Computed values

TaNbP2 (Imm2) by PET-MAD-S 1.6 (machine-learned potential) → V/N 16 Å3/atom
MoTeSe (R3m), +3% biaxial strain in the (0001) plane by optB88-vdW → V/N 25 Å3/atom
InB₄Sb₅ (R3m, No. 160) by DFT (PBEsol) → V/N 21 Å3/atom
MnGa (Pm-3m) by r2SCAN meta-GGA → density of states within about 0.2 eV of the Fermi energy 0.537 states/eV per atom, average v_F 4.923 10⁵ m/s, spin polarization near the Fermi level -56.29 %, largest single-site spin moment (m_max) 3.515 Bohr magnetons